DFT results

Q: What does r2SCAN-L give for TaWMo2C4 (Pmm2, no. 25)?
A: The theoretical band gap is 0.00 eV.

Q: What does PET-OMat-S+D3(BJ) (machine-learned potential) give for Al5As4Sb (I-4m2, no. 119) ([001] axis strained uniaxially by -0.5%)?
A: The strain-induced change in total energy is 0.127 meV atom⁻¹ and the σ_uniaxial (tensile > 0) is -0.328 GPa.

Task: estimate the BEEF-vdW result for WSi2C3 (Imm2) (-0.75% uniaxial strain along [001]).
Answer: mean atomic volume 11.3 Å³/atom

Task: estimate the SevenNet-0 (machine-learned potential) result for RbAcS2 (P6_3/mmc, no. 194) (remark: without LO-TO splitting).
Answer: highest-frequency Γ mode without LO–TO splitting 237 cm⁻¹

Task: estimate the SevenNet-l3i5+D3(BJ) (machine-learned potential) result for LaAuO3 (P2_1/m, no. 11).
Answer: GH 29.50 GPa, VRH Young's modulus 80.69 GPa, ν_VRH 0.367, polycrystalline longitudinal sound velocity 4.181 km s⁻¹, shear sound speed (polycrystalline) 1.914 km s⁻¹ and ΘD (elastic) 255.8 K

Q: What does GGA-PBEsol give for AgRhSnS4 (Imma, no. 74)?
A: The directional harmonic mean hole mass ⟨1/mh*⟩⁻¹ is 0.738 m0, the GH is 33.97 GPa, the VRH Young's modulus is 90.55 GPa, the ν_VRH is 0.333 and the polycrystalline longitudinal sound velocity is 4.970 km s⁻¹.

Q: What does HSE give for Ba2AuIn3 (Cm, no. 8) ((001) in-plane biaxial strain of -1.5%)?
A: The theoretical band gap is 0.00 eV.

Task: estimate the GGA-PBEsol result for Mg2HgZnTe4 (Pmm2, no. 25) (+1.6% biaxial strain parallel to (100), zero out-of-plane strain) (remark: doubtful).
Answer: static dielectric constant κ 12.2

Task: estimate the GGA-PBEsol result for Ca2AgPt3 (R-3m, no. 166).
Answer: bulk modulus B0 128 GPa

Q: What does TM give for CaSc2In3 (P4/mmm, no. 123)?
A: The DOS within ~0.2 eV of EF is 0.734 states/eV per atom.

Q: What does GGA-PBEsol give for CsCl-type RhZn?
A: The ρ(300 K) is 5.1 uOhm cm.

Q: What does GGA-PBEsol give for ZrTaSi (I4/mmm, no. 139)?
A: The direction-averaged resistivity scaling figure of merit (ρ0λ) is 14.53 10⁻¹⁶ Ω m², the bulk resistivity × MFP, basal plane is 12.75 10⁻¹⁶ Ω m², the ρ × λ parallel to the c axis is 20.17 10⁻¹⁶ Ω m², the energy relative to the P4/nmm phase is -6.33 meV atom⁻¹ and the ν_VRH is 0.324.